First-principles data

* MoMnB3 in Cmcm: r2SCAN volume 8.6 Å³ per atom